| crystal | space group | case | theory | remark | result | observed |
|---|---|---|---|---|---|---|
| zinc blende aluminium phosphide | - | V_Al[0] defect, 32-atom host supercell | DFT-HSE06 | - | computed width of the largest electronic gap close to E_F 1.075 eV; computed electronic gap between occupied and empty levels 0.640 eV; largest single-site spin moment (m_max) 0.285 Bohr magnetons | undoped AlP (F-43m): band gap 2.5 eV (300 K) |
| titanium iridium silicide (TiIrSi₂) | P2₁/m, No. 11 | (010) facet, 8.0 Å thick film | DFT-PBEsol | - | average nearest-neighbor distance 2.410 angstrom; slab thickness between the outermost nuclei 6.384 angstrom; minimum interatomic distance 2.315 angstrom | - |
| (010)-oriented MnP-type nickel germanide surface | - | 7.0 Å thick film | DFT-PBEsol | doubtful: it includes the strain energy of another functional's geometry | surface energy per unit area 1.68 J/m² | - |
| (100)-oriented ordered AlP₀.₄As₀.₆ surface | Imm2, No. 44 | 7.9 Å thick film | PW91 | - | ionization energy 5.56 eV | - |
| Ag-In compound Ag₃In | P3̄m1, No. 164 | Ag_In[0] defect, supercell of 36 atoms, under silver-rich conditions | DFT-PBEsol | - | defect formation energy -0.15 eV | - |
| hafnium molybdenum nitride (HfMoN₂) | Pnnm, No. 58 | - | DFT (LDA) | - | density of states within about 0.2 eV of the Fermi energy 0.417 states/eV per atom | - |
| lithium cadmium chloride (Li₆CdCl₈) | Fm3̄m, No. 225 | - | PBEsol+D3(BJ) | - | ΔH_f -1.94 eV atom⁻¹ | - |
| B2AsSb | R3m | (11-20) surface, 7.0 Å film | PBE+D4 | - | electron affinity (EA) 4.47 eV | - |
| Mn-Fe-Ni compound MnFeNi | P3m1, No. 156 | - | DFT-PBE | doubtful: it includes the strain energy of another functional's geometry | ΔH_f 0.09 eV atom⁻¹ | - |
| BeGeCTe | I212121 | neutral Te vacancy, under +3% of biaxial strain in the (010) plane (on the ordered crystal's own axes), 32-atom cell, from the pure elements | DFT-PBEsol | - | defect formation energy 0.49 eV | - |
| ordered Hf₀.₇₅Zr₀.₂₅O₂ | P2/m, No. 10 | - | DFT-PBE | - | a-axis length 4.881 angstrom; b-axis length 3.246 angstrom; unit cell dimension c 9.768 angstrom | - |
| nickel(II) selenide | P4/nmm, No. 129 | isolated sheet, 4-layer-thick film | PBE+D3(BJ) | - | cleaving energy 0.88 J/m² | - |
| Sn3GeSi2 | Imm2 | (010) surface, 6.5 Å film, hydrogen-capped | PET-OMAD-S (machine-learned potential) | - | surface energy referenced to the bulk and molecular H₂ 0.340 J/m² | - |
| potassium selenide | I4/mmm, No. 139 | P_Se defect, biaxial ε_∥ = +1.5% on (001), doping level 1/8 | DFT-PBEsol | - | a-axis length 5.468 angstrom; unit cell dimension c 7.529 angstrom; avg. dopant–NN distance (8 neighbors) 3.334 angstrom; change in average atomic volume -0.154 % | - |
| gold aluminum selenide (AuAlSe₂) | Pmn2₁, No. 31 | isolated sheet, 4-layer-thick film | DFT (LDA) | - | computed energy gap 0.41 eV | - |
| (101̄0)-oriented Li₂HCl surface | R3̄m, No. 166 | 6.7 Å thick film | DFT-PBEsol | - | electron affinity (EA) 1.81 eV | - |